Calculated properties

With HSE03, we obtain for Nb2W2CN3 (space group P3m1) a density of states within about 0.4 eV of the Fermi energy of 0.232 states/eV per atom.

With HSE06, we obtain for Mg3InLa2PtLi (space group Cm) a density of states within about 0.4 eV of the Fermi energy of 0.511 states/eV per atom.

With PBEsol, we obtain for a chlorine substitutional on tellurium (ClTe) (site 1 of 3) in Y₃GeTe₂ (space group C2/m) (1 in every 12 substituted) a density of states within about 0.4 eV of the Fermi energy of 0.342 states/eV per atom.

With r2SCAN+SOC, we obtain for Si substituting for Au in β-Ti3Au (space group Pm-3n) (1 in 8) a density of states within about 0.4 eV of the Fermi energy of 0.973 states/eV per atom.

Calculations on La5Zn3 (space group P4/mmm) with HSEsol yield a density of states within about 0.4 eV of the Fermi energy of 0.835 states/eV per atom.

With r2SCAN, we obtain for Sc₈Hf₂Zr intermetallic (space group P-1) a density of states within about 0.4 eV of the Fermi energy of 1.465 states/eV per atom.

With r2SCAN, we obtain for Ba₃Al₂Bi₄ intermetallic (space group C2/m) a density of states within about 0.4 eV of the Fermi energy of 0.144 states/eV per atom.

Calculations on a hafnium substitutional on yttrium (HfY) (next to 2 Pt, 1 S and 3 Se) in Y₄PtSe₂S (space group P2/m) (1 in every 16 substituted) with rev-vdW-DF2 yield a density of states within about 0.4 eV of the Fermi energy of 0.542 states/eV per atom.

Calculations on a neutral oxygen interstitial (Oᵢ) in calcium tantalum oxide (Ca₃TaO₆) (space group R-3) (40 atoms per supercell) with r2SCAN yield a density of states within about 0.4 eV of the Fermi energy of 0.561 states/eV per atom.

With OFR2, we obtain for the neutral gold vacancy (VAu) (next to 8 Al and 3 Au) in CoAu₃Al₆ intermetallic (space group P3m1) (40 atoms per supercell) a density of states within about 0.4 eV of the Fermi energy of 0.244 states/eV per atom.

With PBEsol, we obtain for a copper substitutional on palladium (CuPd) (4-fold site) in yttrium palladium rhodium germanide (Y₂Pd₃RhGe₄) (space group C222) (1 in every 9 substituted) (remark: doubtful: it relaxed to a cell whose proportions differ from the given one's by over 8%) a density of states within about 0.4 eV of the Fermi energy of 0.514 states/eV per atom.

With PBEsol, we obtain for a strontium substitutional on barium (SrBa) in BaIn₄Ga₃ intermetallic (space group P4/mmm) (1 in every 4 substituted) a density of states within about 0.4 eV of the Fermi energy of 0.338 states/eV per atom.

With PBEsol, we obtain for Sc₂Rh₄ZnCd intermetallic (space group P4/mmm) a density of states within about 0.4 eV of the Fermi energy of 0.521 states/eV per atom.

Calculations on the neutral copper vacancy (VCu) (site 1 of 3) in copper germanide (Cu₅Ge) (space group C2/m) (36 atoms per supercell) with PBEsol yield a density of states within about 0.4 eV of the Fermi energy of 0.316 states/eV per atom.

Calculations on Hf₂TaS₅Te (space group P3m1) with rVV10 yield a density of states within about 0.4 eV of the Fermi energy of 0.365 states/eV per atom.

With LDA, we obtain for a sulfur substitutional on chlorine (SCl) (site 4 of 4) in W₂NCl₈ (space group P-1) (1 in every 24 substituted) (remark: doubtful: the average over energy may be far from the value at the Fermi level itself, and can even change the other way) a density of states within about 0.4 eV of the Fermi energy of 0.464 states/eV per atom.